Simulation summary

Formula, Space group, System, Functional, Remark, Result
Al3O6Y, "R3, no. 146", +1.6% uniaxial strain along [0001], DFT-r2SCAN, -, mean ε_trans -0.271 %
GeSiCSn, Pmn21, "+2% uniaxial strain along [001], other dimensions held", r²SCAN+rVV10, -, calculated band gap Eg 0.24 eV
TiSiO4 (titanium orthosilicate), "F-43m, no. 216", -, rigid-ion Morse (force field), -, modulus of rigidity (Hill average) 34.39 GPa; E_Hill 93.32 GPa; second-order elastic constant C11 132.7 GPa; second-order elastic constant C12 96.51 GPa; second-order elastic constant C44 52.79 GPa
AgCu4Pt, "Pm, no. 6", -, SevenNet-l3i5 (machine-learned potential), -, minimum optical phonon frequency ω_min at the Γ point (imaginary modes negative) 48.38 1/cm
BrCdI, -, 2D form, DFT-PBE, doubtful, electron affinity 4.06 eV
AgAsClGa, "I212121, no. 24", -, MACE-MPA-0 (machine-learned potential), -, volume per atom 27.3 A^3/atom
Cs4NBr, P-43m, -, DFT-PBEsol, -, ΔHf -0.19 eV/atom
AgCdHf2, "P4mm, no. 99", -1.5% biaxial strain in the (001) plane, DFT-PBE, without LO-TO splitting, highest-frequency Γ mode without LO–TO splitting 156 1/cm